Computed values

α-cristobalite SiO2(101) surface with 4.9 single silanol groups per nm², band of the Si-O stretch of O bonded to Mo and Si (mixed with the Mo-O stretch of O bonded to Mo and Si; one mode per cell) at the reacting site after the step O-MoOCl3* + NH3 → O-MoOCl2(NH2)* + HCl (earlier: MoOCl4 binds at O-H and loses Cl as HCl), 1.6 nm² surface cell by PBEsol (remark: not checked against measurements; the product may have lower forms) => infrared intensity (per cell, field normal to the surface) 200 km/mol